We ran rev-vdW-DF2 on Ru(101̄5) with adsorbed H₂ and found that its nearest surface Ru distance from adsorbate H is 1.77 angstrom and its H–H bond distance in the adsorbate is 0.90 angstrom.